DFT results

With PBEsol ΔSCF on r2SCAN+rVV10 geometries, we obtain for a surface Co atom (bonded to 9 Co, and to Cl of the adsorbate; 0.1 Å above the adsorbate-free surface's top heavy atom; one of 6 alike) beside reacted AlMeCl2 (split into CH3Al (on Co) and 2 × Cl (on Co)) on clean (0001) surface of cobalt (coverage 1.19 per nm²) (remark: its lab check passed, but had no case like this; its calibration, in a metal, may not carry over; other products may be lower; about the mean of a spin-split line) a core-level Co 2p3/2 binding energy (from the Fermi level, calibrated to one measured line) of 778.13 eV.